With r2SCAN+rVV10, we obtain for an isolated C atom on a single WS₂ layer a distance to the nearest S atom (at the easiest hop's saddle) of 1.68 Å, a height above the clean surface's outermost atom (at the easiest hop's saddle) of 1.22 Å, a Bader charge (at the easiest hop's saddle) of -0.27 e and a magnitude of its Hirshfeld spin moment (at the easiest hop's saddle) of 0.07 μB.